According to G0W0 with spin-orbit coupling, ordered BeGe0.5Si0.5N2 [Pmn21, #31] has a calculated bandgap energy of 6.50 eV.

According to r2SCAN+U, Ni2GeO4 [Pnma] has an incompressibility of 151 GPa. Measurements on Ni2GeO4 (Fd-3m) find a bulk modulus of 203 GPa.